DFT results

Task: estimate the LDA result for PbGeSSe in Pmc21, No. 26 (-1% biaxial strain in the (010) plane).
Answer: harmonic mean of the directional hole effective masses 0.382 mₑ

Task: estimate the HSE06 result for K3Sb in P63/mmc.
Answer: computed Eg 0.94 eV
As measured, it has a band gap of 1.1 eV (hexagonal, n-type photocathode).

Task: estimate the PBE result for Ba2CrMnO6 in P-3m1, No. 164 (+2% biaxial strain in the (0001) plane).
Answer: lattice constant a 5.912 Å, lattice parameter c 4.743 Å, mass per unit volume 5.525 g/cm3, average nearest-neighbor distance ⟨dNN⟩ 2.134 Å, min. Ba–1NN distance 2.962 Å and longest Ba–neighbour distance in the first coordination sphere 3.061 Å

Q: What does WC give for ordered TiNiGe0.5Si0.5 in P21/m, No. 11 (-1% biaxial strain in the (010) plane) (remark: doubtful: the average over energy may be far from the value at the Fermi level itself, and can even change the other way)?
A: The near-Fermi-level density of states (DOS, window half-width ≈ 0.4 eV) is 0.558 states/eV per atom.

Q: What does PBE give for ZrNb3 in Cmmm (+2.4% biaxial strain in the (001) plane, other dimensions held)?
A: The near-Fermi-level density of states (DOS, window half-width ≈ 0.2 eV) is 1.627 states/eV per atom and the Fermi velocity averaged over the Fermi surface is 3.402 10⁵ m/s.

Q: What does PBE+D3(BJ) give for SnPtS4 in P3m1, No. 156 (-0.8% biaxial strain in the (0001) plane)?
A: The lattice constant a is 3.581 Å, the lattice parameter c is 11.02 Å, the mass per unit volume is 5.997 g/cm3, the average nearest-neighbor distance ⟨dNN⟩ is 2.477 Å, the min. S–1NN distance is 2.394 Å and the longest S–neighbour distance in the first coordination sphere is 2.560 Å.

Task: estimate the r²SCAN result for willemite-II silicon nitride (at 20 GPa).
Answer: computed Eg 4.81 eV
Measurements on Si3N4 (amorphous) at ambient pressure find a band gap of 5.0 eV (298 K).

Task: estimate the PBE result for Cs2MnNiI6 in P-3m1, No. 164 (-3.6% uniaxial strain along [1-100], other dimensions held).
Answer: total magnetic moment per atom 0.30 μ_B/atom

Q: What does SevenNet-l3i5 (machine-learned potential) give for CoIrGe2Si2 in R-3m, No. 166?
A: The shear modulus (VRH average) is 18.95 GPa, the VRH Young's modulus is 54.47 GPa, the C11 is 159.2 GPa, the C12 is 126.5 GPa, the C13 is 132.8 GPa and the C33 is 227.9 GPa.

Q: What does PBE give for CSi3O8 in Fmm2 (remark: doubtful: it includes the strain energy of another functional's geometry)?
A: The formation energy from the elements is -2.12 eV atom⁻¹.

Q: What does PBE give for TaNb3VN5 in Cm (remark: doubtful: it includes the strain energy of another functional's geometry)?
A: The formation energy from the elements is -1.18 eV atom⁻¹.

Task: estimate the PBE result for ordered Sc0.75In0.25N in Cmmm, No. 65.
Answer: V/N 11.9 Å³/atom